DFT results

Formula	Symmetry	System	Functional	Remark	Result
monoclinic hafnium oxide	P21/c, #14	interstitial hydrogen atom adjacent to an interstitial nitrogen atom, μ_tot(q = 0) = 0 μB, μ_tot(q = -1) = 1 μB	HISS	one charge is never the lowest (negative U); this method missed its lab check	transition level above valence band (0/-1) 4.52 eV; transition level below conduction band (0/-1) 2.06 eV
NH2O⁻-mediated Si–N bond breaking in the Si(NH2)3-NH2 cluster model of silicon nitride in water	-	extra explicit waters: 3, etchant: 1 M, mechanism: associative	LC-ωPBE-D3(BJ)/SMD//B3LYP-D4	this method missed its lab check	Gibbs energy of the product complex relative to the separated reactants (25 °C) -11.1 kJ/mol
RuAl(110) (clean surface)	-	surface Ru atom (bonded to 6 Al and 4 Ru, and to C and Al of the adsorbate; 0.2 Å above the adsorbate-free surface's top heavy atom) beside reacted AlHMe2 (split into C2H6Al (on Ru) and H (on Ru)), adsorbed at an areal density of 1.00/nm²	r2SCAN on r2SCAN+rVV10 geometries	other products may be lower	Bader charge of Ru (ground state) -1.83 e; Bader charge of Ru (with the core hole, counting its charge) -1.63 e
HCN on Ni/Si-terminated NiSi(111)	-	-	r2SCAN+rVV10//rev-vdW-DF2	the same calculation in rev-vdW-DF2 missed its lab check on binding energies	harmonic free energy of adsorption at 10 Pa (200 °C) -1.10 eV; harmonic free energy of adsorption at 10 Pa (300 °C) -0.84 eV; harmonic free energy of adsorption at 10 Pa (400 °C) -0.57 eV
wurtzite Al0.75Sc0.25N co-doped with Mg on 4.17% of cation sites and O on 4.17% of anion sites	-	zero pressure, one Al34Sc12Mg2N46O2 SQS	LDA	-	longitudinal sound speed along c at open circuit 8.98 km/s
Ru_Al at the RuAl(110)//Ti(0001) CSL interface	-	substituting on the most compressed Al site, one antisite atom per 1.26 nm², matched at 10:18 surface cells, rotated by 5.3°, Ti strained by -2.2% and -4.2%	r2SCAN	not checked against measurements; an idealized interface, with no sites tried inside the Ti; a lower structure may exist; a lower, rearranged form isn't counted	segregation energy from a substitutional site in bulk RuAl (negative if bound) 0.11 eV
NH2/NH-terminated a-Si3N4 (4.3 and 4.3 nm⁻², respectively) versus OH-terminated a-SiO2 (4.1 nm⁻²)	-	initial uptake of HfCl4 after the inhibitor (dimethylamino)trimethylsilane (100 Pa; a layer with a one-molecule gap in each cell wherever it stays), 10 Pa precursor partial pressure	transition-state theory on optB88-vdW//r2SCAN+rVV10 (no better than guessing on published processes)	r2SCAN+rVV10 missed its lab check on sticking probabilities; first steps on ideal surfaces, not a film's selectivity; one patch of a glass that a learned potential made; the slab has a lower form; this approach missed its lab check on selectivity; uptake on Si3N4 may be too high; uptake on SiO2 may be too high	log10 of the uptake rate on Si3N4 over that on SiO2 (150 °C) 0.4; log10 of the uptake rate on Si3N4 over that on SiO2 (250 °C) 1.0
SiO2(101) surface (α-cristobalite) bearing 4.9 OH/nm² as single silanols	-	reaction O-GaMe2* + O3 → O-GaMe(CH2-OOOH)* (oxidant's insertion; following O-H* + GaMe3 → O-GaMe2* + CH4; the grafted Ga is bonded to one O and one OH of the surface), periodic surface cell, 1.63 nm²	r2SCAN+rVV10	-	length of the new C-O bond in the product 1.40 Å; length of the new H-O bond in the product 0.97 Å
fluorinated α-Al2O3(0001), with 10.2 F per nm²	-	top Al atom (originally bonded to 3 F and 3 O) carrying 1 CH3 (the surface has 1 F fewer), in a rebuilt form of the surface, 1.37 nm² cell	r2SCAN+rVV10	a state may be metastable; the starting site has a lower form; the surface has many rebuilt forms, and lower ones may exist	Bader charge of the Al atom 2.49 e; total Bader charge of the ligands -0.69 e; outward displacement of the Al atom 0.01 Å; length of the Al atom's shortest bond to the surface 1.82 Å; number of the Al atom's remaining bonds to the surface 4
isolated neutral Ga–Tl atom pair	-	lowest-energy spin-unrestricted solution found	scalar-relativistic r2SCAN	-	net number of unpaired spins (0.4 Å apart) 2; net number of unpaired spins (0.45 Å apart) 0.00; net number of unpaired spins (0.5 Å apart) 0.00; net number of unpaired spins (0.6 Å apart) 0.00; net number of unpaired spins (0.7 Å apart) 0.00; net number of unpaired spins (0.8 Å apart) 0.00
hafnon (hafnium silicate)	-	silicon on the hafnium site adjacent to an interstitial hydrogen atom, charge -1, C1 symmetry, local vibrational mode: the 4th highest of 4, mainly a stretch of O-Si, in a phonon gap	r2SCAN	its lab check passed, but had no case like this	isotope shift of the harmonic wavenumber (³⁰Si in place of ²⁸Si at the defect's Si) -5.0 cm-1; isotope shift of the harmonic wavenumber (¹⁸O in place of ¹⁶O at an O 1.72 Å from the defect's Si) -13.9 cm-1
amorphous InGaZnO_x (In/Ga/Zn molar ratio 4/2/3)	-	O atom (neighbours Ga at 1.83 Å (which has 4 O), Zn at 1.96 Å (4 O), In at 2.10 Å (5 O)), melt-quench model no. 6, without defects	HSE06 ΔSCF on r2SCAN geometries	not checked against measurements; a learned potential made the glass	core-level O 1s binding-energy shift (relative to its element's mean in the defect-free film) 0.18 eV
the gas-phase dissociation Ga(C5Me5)Me2⁺ (rearranged) → GaMe2⁺ + C5Me5	-	-	ωB97M-V//ωB97X-D3(BJ)	not checked against measurements	dissociation energy at 0 K 1.80 eV
an isolated pair of neutral Ag and Pb atoms	-	lowest electronic state found, relative to the separate atoms	scalar-relativistic ωB97M-V	not checked against measurements	interaction energy (0.9 Å apart) 515.5 eV; interaction energy (1 Å apart) 328.5 eV; interaction energy (1.1 Å apart) 214.0 eV
substitutional defect H_S in an unsupported 1T-HfS2 sheet one monolayer thick	-	-	HSE06	depends on the cell's size; a lower bound, as the guest's own compounds aren't counted; not checked against measurements	formation energy when neutral (Hf-rich, with H from H2 gas) 0.21 eV; formation energy when neutral (S-rich, with H from H2 gas) 2.87 eV
amorphous Ga-Zn oxide (Ga:Zn = 5:1)	-	O atom (bonded to 2 Ga and 1 Zn; 3.02 Å from the defect) at an O vacancy (charge 0; the missing O was bonded to 3 Ga; nearest metals Ga at 1.5 Å, Ga at 1.6 Å, Ga at 2.2 Å, Ga at 3.4 Å and Ga at 3.7 Å)	LAK on r2SCAN geometries	such values missed their lab check; a learned potential made the glass	quadrupole coupling C_Q of ¹⁷O 4.04 MHz
charge-compensated Ga-doped tetragonal Hf0.5Zr0.5O2 (P42/nmc) with Ga on 12.5% of cation sites and vacancies on 3.12% of O sites	-	zero pressure, one Hf14Zr14Ga4O62 SQS	r2SCAN+rVV10	this method missed its lab check; the tetragonal cell is distorted, and is tetragonal only on average	energy relative to the polar Pca21 phase -34.7 meV per formula unit
Nb	Im-3m	Mn on Nb's site at the 1/2⟨111⟩ edge dislocation, Burgers vector 1/2⟨111⟩, line along ⟨112⟩, glide plane (110), one defect per 8.0 Å of line	PBEsol	-	distance from Mn to its nearest atom (in the bulk) 2.73 Å; Löwdin charge of Mn (in the bulk) 0.33 e
reaction C2* → 2 C* on Sc/Si-terminated ScSi(010) (axes c < a < b)	-	-	harmonic transition-state theory on r2SCAN+rVV10//rev-vdW-DF2	the same calculation in rev-vdW-DF2 missed its lab check on barriers	log10 of the forward rate constant in s⁻¹ (200 °C) -15.1; log10 of the forward rate constant in s⁻¹ (300 °C) -10.2; log10 of the forward rate constant in s⁻¹ (400 °C) -6.8; log10 of the backward rate constant in s⁻¹ (300 °C, per site at unit coverages) 2.4
clean (111) surface of Ir	-	reaction SiH3* → SiH2* + H* (further dissociation; following SiH4 → SiH3* + H*; the grafted Si is bonded to three Ir of the surface), periodic surface cell, 1.02 nm²	RPBE//r2SCAN+rVV10	not checked against measurements; a ligand had already left the adsorbed group, unlike in the equation; the starting fragment isn't quite the equation's	reaction energy -0.51 eV; reaction energy (to the product, at the best site found) -0.57 eV
isolated neutral O–Mg atom pair	-	lowest state found, E(AB) − E(A) − E(B)	scalar-relativistic CCSD(T)	not checked against measurements	interaction energy (0.8 Å apart) 57.67 eV; interaction energy (0.9 Å apart) 38.92 eV; interaction energy (1 Å apart) 24.98 eV; interaction energy (1.1 Å apart) 14.44 eV; interaction energy (1.2 Å apart) 7.442 eV; interaction energy (1.3 Å apart) 3.008 eV
Ga-doped rutile TiO2 with 2 Ga replacing Ti and 1 O vacancy per 8 formula units	-	most stable configuration found, (110)-oriented film pseudomorphic on RuO2, P1 symmetry	r2SCAN+rVV10	not checked against measurements; for one orientation of the dopants	mean bond length of Ga 1.930 Å; shortest bond of Ga 1.871 Å; effective coordination number of Ga 4.9; largest displacement of Ga from its ideal site 0.37 Å; mean bond length of Ti 1.943 Å; shortest bond of Ti 1.763 Å
an isolated pair of neutral Al and Te atoms	-	lowest electronic state found, relative to the separate atoms	scalar-relativistic PBE0	not checked against measurements	interaction energy (1.1 Å apart) 75.66 eV; interaction energy (1.2 Å apart) 51.18 eV; interaction energy (1.3 Å apart) 34.78 eV; interaction energy (1.4 Å apart) 23.29 eV; interaction energy (1.5 Å apart) 15.03 eV; interaction energy (1.6 Å apart) 9.044 eV
formation of [In(C6H4O2)2(H2O)2]⁻ from [In(C6H4O2)(H2O)4]⁺ and C6H4O2²⁻ in aqueous solution with release of 2 H2O	-	ligand, in any protonation state: catecholate	LC-ωPBE-D3(BJ)/SMD//B3LYP-D4 with no outer waters	the same calculation in ωB97M-V/SMD missed its lab check; the method's mean absolute error on like measurements is 8.8 log units	log10 of the binding constant at 25 °C 30.7
NH2/NH-terminated amorphous Si3N4 (4.3 NH2/nm², 4.3 NH/nm²)	-	reaction NH2* + EtOH → OEt* + NH3 (EtOH = ethanol), 1.16 nm² slab cell, gas phase at 10 Pa	transition-state theory on ωB97M-V//r2SCAN+rVV10	r2SCAN+rVV10 missed its lab check on sticking probabilities; its edge-sharing tetrahedra may be unusually reactive; one patch of a glass that a learned potential made; the slab has a lower form; with estimated vibrations	log10 of the rate constant of the reaction from the adsorbed state in s⁻¹ (250 °C) -4.5
monoclinic IGZO (InGaZnO4)	P2/m, #10	tungsten at the indium position adjacent to zinc on the gallium site, ordered cations, ground-state configuration in each charge state	r2SCAN	not checked against measurements	relaxation volume (charge +2, Fermi level at the valence band top) 8.5 Å³; relaxation volume (charge +2, Fermi level at the conduction band bottom) 14.8 Å³; slope of the formation energy with tensile biaxial strain in the (001) plane (charge +2, Fermi level at the valence band top) 146 meV/%; slope of the formation energy with tensile strain under uniaxial stress along [100] (charge +2, Fermi level at the valence band top) -3 meV/%
the reaction BHOC(CH3)(CHC(CH3)(O))* → acac* + BH* on Ru(10-15)	-	acac: acetylacetonate	rev-vdW-DF2	-	B-O distance in the transition state (breaking bond) 1.97 Å; magnitude of the transition state's imaginary frequency (rigid slab) 234 cm-1; net Bader charge on the adsorbate in the transition state -0.80 e; zero-point correction to the forward barrier -0.07 eV
SiI3N(CH3)2 on Si-terminated NbSi2(10-12)	-	-	rev-vdW-DF2	-	zero-point energy change on adsorption 0.02 eV; net Bader charge on the adsorbate -0.12 e; work function change on adsorption (one adsorbate per 1.53 nm²) -0.72 eV; highest harmonic wavenumber of the adsorbate 3034 cm-1
gas-phase dissociation In(C5Me5)Me⁻ (rearranged) → In(C5Me5) + CH3⁻	-	-	ωB97M-V//ωB97X-D3(BJ)	not checked against measurements; a structure keeps a stray imaginary mode	dissociation energy at 0 K 1.93 eV
orthorhombic silicon carbodiimide nitride (Si2CN4)	Aea2, #41	chlorine at the nitrogen position, Wyckoff 8b site, 1-fold coordinated by C, mean neighbour distance 1.21 Å	r2SCAN with HSE06 band edges	-	zero phonon line (electron capture at charge +2) 5.00 eV; relaxation energy (electron capture at charge +2) 2.94 eV; mean phonon energy (electron capture at charge +2) 61 meV; classical barrier to nonradiative capture (electron capture at charge +2) 0.36 eV; emission width at 300 K (electron capture at charge +2) 1.10 eV
elementary step SiCl3CH3* → CH3* + SiCl3* over the Si termination of hexagonal MoSi2(10-11)	-	-	optB88-vdW//rev-vdW-DF2	the same calculation in rev-vdW-DF2 missed its lab check	activation barrier from the adsorbed reactant 2.16 eV; energy of the transition state relative to the gas-phase reactant 1.58 eV
gas-phase reaction AlMe2(NiPr2) → AlHMe2 + iPrN=CMe2	-	-	PBE0-D3(BJ)	not checked against measurements; the saddle lies below the separated products	activation enthalpy at 298 K (one step) 122.7 kJ/mol; activation entropy at 298 K and 1 bar (one step) -8 J/(mol K)